Computed values

Calculations on tetragonal Sn2GaPd9 (space group No. 107) with MS2 yield a magnetization M of 0.00 μB per atom.

Calculations on monoclinic NbHoO4 (space group No. 15) with r2SCAN (remark: 4f moments left out) yield a magnetization M of 0.00 μB per atom.

Calculations on cubic Sc3YO6 (space group No. 206) with r2SCAN+rVV10 yield a magnetization M of 0.00 μB per atom.

Calculations on rhombohedral ZnHgO2 (space group No. 166) with r2SCAN yield a magnetization M of 0.00 μB per atom.

Calculations on cubic SnAgMn (space group No. 216) with r2SCAN yield a magnetization M of 1.41 μB per atom.

With r2SCAN, we obtain for orthorhombic WTiSi (space group No. 62) a magnetization M of 0.00 μB per atom.

Calculations on rhombohedral Co2FeSc (space group No. 166) with r2SCAN yield a magnetization M of 1.22 μB per atom.

With r2SCAN, we obtain for cubic Fe31Sr (space group No. 225) a magnetization M of 2.57 μB per atom.

With r2SCAN+U, we obtain for Sr7BiW16O48 (space group P1) (remark: the magnetic order is undecided) a magnetization M of 0.24 μB per atom.

Calculations on chalcopyrite CdGeAs2 (space group I-42d) with HSE06+D3 yield a magnetization M of 0.00 μB per atom.

With r2SCAN, we obtain for monoclinic Hf5Te (space group No. 12) a magnetization M of 0.00 μB per atom.

Calculations on tetragonal Ca4Sb2Te (space group No. 122) with HSE06 yield a magnetization M of 0.00 μB per atom.

Calculations on hexagonal Zn4Mg6La (space group No. 187) with r2SCAN yield a magnetization M of 0.00 μB per atom.

With r2SCAN, we obtain for hexagonal GaV5C2 (space group No. 194) a magnetization M of 0.00 μB per atom.

With r2SCAN, we obtain for monoclinic Nb3Hf2Si4 (space group No. 14) a magnetization M of 0.00 μB per atom.

With r2SCAN, we obtain for orthorhombic NiScP (space group No. 62) a magnetization M of 0.00 μB per atom.